DFT results

[r2SCAN+SOC] Sn1 Zr2 (100) surface (Pnma), 5.9 Å slab: D(E) averaged from about 0.2 eV below to about 0.2 eV above EF = 1.064 states/eV per atom
[mBEEF] L12 NbRh3: D(E) averaged from about 0.2 eV below to about 0.2 eV above EF = 0.468 states/eV per atom, average Fermi velocity = 5.680 10⁵ m/s
[HSE] chalcopyrite CuAlS2, gold-on-aluminum substitution (Au_Al), 1 out of 8 (remark: doubtful: it includes the strain energy of another functional's geometry): substitution energy E_sub = 4.7 eV
[r2SCAN+rVV10] Ge1 Sc2 Te1 (11-20) surface (P63/mmc), 4.0 Å slab: ionization potential = 5.0 eV
[HSE] Cd4 S4 Te1 Zn1 (11-20) surface (R3m), 4.1 Å slab: computed band gap = 3.1 eV
[GGA-PBEsol] Ce1 Ge1 Ti1 (100) surface (P4/nmm), 8.0 Å slab: D(E) averaged from about 0.2 eV below to about 0.2 eV above EF = 2.737 states/eV per atom, spin polarization ratio near the Fermi energy = 52.51 %, maximum spin magnetic moment on a single atom = 0.980 μB
[r²SCAN] Ga1 Mg1 (Cmcm), lead-on-magnesium substitution (Pb_Mg), 1 out of 12: D(E) averaged from about 0.4 eV below to about 0.4 eV above EF = 0.286 states/eV per atom
[GGA-PBEsol] eta-Fe5Si3, nickel-on-silicon substitution (Ni_Si), 1 out of 12: substitution energy E_sub = 1.9 eV